gaseous [Pb(NEt2)2]2 | PBE0-D3(BJ) | shortest Pb–N bond distance between the central atom and a ligand: 2.168 Å | upper end of the range of central Pb to ligand N distances: 2.399 Å | IAO atomic charge at the Pb centre: 0.68 e | net Bader charge on the Pb center: 1.05 e | spacing between the two central atoms: 3.565 Å